First-principles data

At the PBEsol+DMFT level, Sr₂Pd₃O₅ (#65) shows a maximum dynamically screened moment of a d shell in the paramagnetic state of 0.051 Bohr magnetons, a largest instantaneous d-shell magnetic moment of 0.807 Bohr magnetons and a mass enhancement m*/m of 1.130. According to PBEsol+DMFT, Ti₃Co₂Cu (#123) ((001)-plane biaxial strain: +3%) has a maximum dynamically screened moment of a d shell in the paramagnetic state of 0.436 Bohr magnetons, a largest instantaneous d-shell magnetic moment of 1.658 Bohr magnetons and a mass enhancement m*/m of 1.502.